Simulation summary

crystal  space group  functional  mixing energy relative to Pt3Cu2 and Pd3Cu2 in the R-3m structure [meV/atom]
Pd5PtCu4  #10  HISS  5.213